DFT results

Compound  System  Method  Remark  Energy of molecular adsorption, with negative values meaning bound [eV]
amorphous SiO2 film surface with an areal OH density of 4.1/nm²  HfCl4 adsorbed on a full inhibitor layer of (dimethylamino)trimethylsilane (bound by SiMe3(NMe2) + H* → SiC3H9* + C2H7N; 2.8 per nm²), less one molecule per cell,, in-plane cell area 1.45 nm²  optB88-vdW//r2SCAN+rVV10  not checked against measurements; one patch of a glass that a learned potential made; the slab has a lower form  -0.95